{"formula": "TiTaN2", "sg": "I41/amd", "case": "neutral Ti vacancy, removed Ti referred to the pure element", "xc": "r2SCAN+rVV10 on rescaled r2SCAN geometries", "remark": "not checked against measurements; the real crystal is probably full of vacancies, unlike this ideal one", "formation energy E_f [eV]": 1.2}